First-principles data

* Y3O4F in C2/c: r2SCAN net moment 0.00 μB per atom